Task: estimate the AM05 result for AlB₃N₃Sb (space group #160).
Answer: calculated band gap 0.00 eV

Task: estimate the DFT-r2SCAN result for Na2LaO6I (space group R-3) (-1% biaxial strain in the (11-20) plane).
Answer: lattice constant c 13.96 Å, density 4.959 g/cm³, mean distance to the nearest neighbour 2.020 Å, shortest distance from La to its first shell of neighbours 2.368 Å, longest distance from La to its first shell of neighbours 2.391 Å and strain normal to the (11-20) plane 0.733 %

Task: estimate the vdW-DF3-opt1 result for ordered Mo₀.₅W₀.₅Rh₂Cu (space group #65).
Answer: formation energy -0.15 eV/atom

Task: estimate the HISS result for ordered In₀.₅Al₀.₂₅Ga₀.₂₅Se (space group #121).
Answer: lowest optical phonon at the zone centre (negative if imaginary) -46.20 cm⁻¹

Task: estimate the DFT-PBEsol result for Sr₂PdGa₃ (space group #187).
Answer: density of states within about 0.4 eV of the Fermi level 0.594 states/eV per atom, shear modulus (Hill average) 25.04 GPa, Young's modulus (Hill average) 64.31 GPa, elastic constant C11 108.5 GPa, elastic constant C12 46.18 GPa and elastic constant C13 34.24 GPa

Task: estimate the HISS result for VAu4 (space group C2/m).
Answer: net magnetic moment 0.00 μB/atom
Experimentally, VAu4 (I4/m) has a saturation moment per atom of 0.2 μB (0 K, approximate value, ordered alloy).

Q: What does PET-MAD-S 1.6 (machine-learned potential) give for Ba₃NF₃ (space group #221)?
A: The shear modulus (Hill average) is 27.51 GPa, the Young's modulus (Hill average) is 70.22 GPa, the elastic constant C11 is 104.9 GPa, the elastic constant C12 is 25.93 GPa, the elastic constant C44 is 21.53 GPa and the Poisson's ratio (Hill average) is 0.276.

Q: What does DFT-PBEsol give for ScAl2Ga2N5 (space group R3m)?
A: The volume is 11.6 Å³/atom.

Task: estimate the r2SCAN+D3(BJ)-ATM result for V₃S₅Se (space group #156) (constrained to the Mo₃S₅Se lattice).
Answer: net magnetic moment 0.33 μB/atom

Q: What does DFT (LDA) give for NbNi₂ (space group #139)?
A: The volume is 12.5 Å³/atom.

Q: What does DFT-r2SCAN give for Ti₂MoZr₆N₃ (space group #12) (-1% axial strain in the [010] direction)?
A: The volume is 16.8 Å³/atom.

Q: What does HSE06+D3 give for YSI (space group #59)?
A: The lattice constant a is 4.173 Å, the lattice constant b is 5.315 Å, the lattice constant c is 9.481 Å, the density is 3.915 g/cm³ and the mean distance to the nearest neighbour is 2.813 Å.
In experiments on YSI (hexagonal), the density is 4.03 g/cm³ (X-ray density).

Task: estimate the DFT-r2SCAN result for ZrVAg (space group #129).
Answer: phonon-limited resistivity at 300 K 47.3 μΩ cm

Q: What does DFT-PBEsol give for MgYSn₂ (space group #123)?
A: The phonon-limited resistivity at 300 K is 16.6 μΩ cm.

Q: What does SevenNet-l3i5 (machine-learned potential) give for TaNbNi (space group #69)?
A: The bulk modulus is 210 GPa.

Q: What does WC give for K₂SeCl₄ (space group #139) (remark: doubtful)?
A: The hole mass (harmonic mean over directions) is 5.176 m_e.

Task: estimate the DFT-r2SCAN result for MoGeO2 (space group C2/m) (-3% biaxial strain in the (010) plane, other dimensions held).
Answer: density of states within about 0.2 eV of the Fermi level 0.310 states/eV per atom, mean Fermi velocity 6.731 10⁵ m/s, energy relative to the unstrained cell 26.21 meV/atom and mean in-plane stress, positive in tension -13.59 GPa

Task: estimate the BLYP result for Y₃CuSi₂Al₃ (space group #189).
Answer: volume 20.2 Å³/atom

Q: What does EAM (force field) give for Au3Ag2 (space group C2/m)?
A: The volume is 16.8 Å³/atom.

Q: What does DFT-r2SCAN give for SrMgZn₂Ge₂ (space group #164) ((0001) in-plane biaxial strain of -2.4%)?
A: The volume is 20.2 Å³/atom.

Q: What does optB86b-vdW give for MnCo (space group #51) (remark: without LO-TO splitting)?
A: The highest zone-center phonon frequency is 316 cm-1.

Q: What does MS0 give for ordered Mg₀.₅Zn₀.₅S₀.₇₅Te₀.₂₅ (space group #156) (constrained to the Cd₂Zn₂S₃Te lattice)?
A: The calculated band gap is 0.70 eV.

Task: estimate the SCAN+rVV10 result for Cs₂InP (space group #38).
Answer: mean electron effective mass 0.82 m_e

Task: estimate the DFT-HSE06 result for Mg₃CdHg₂Te₆ (space group #12).
Answer: formation energy -0.55 eV/atom